DFT results

Within r²SCAN on r²SCAN+rVV10 geometries, an O atom (in C6O5W; bonded to C; 5.1 Å above the adsorbate-free surface's top heavy atom) of reacted W(CO)6 (split into C6O5W (on Al and N) and O (on Al)) on pristine AlN (10-10) facet (areal coverage of 1.08 per square nanometer) (remark: other products may be lower; less sure, as electrons probably drifted into a level that the hole pulls down) is found to have an atoms-in-molecules (AIM) charge on O with the core vacancy present and its charge counted of -0.67 e and an increase in the adsorbate's Bader electron population with the core hole (an overestimate of the charge transfer) of 0.32.
Ga(Mg)–H(i) in magnesia (MgO) (charge -2, atom: O with 5 Mg at 1.90 to 2.24 Å and 1 Ga at 2.32 Å, 2.1 Å from the defect) was studied in r2SCAN meta-GGA, where its ground-state q_Bader(O) equals -1.62 e and its Δq_Bader(O) relative to the pristine bulk equals 0.05 e.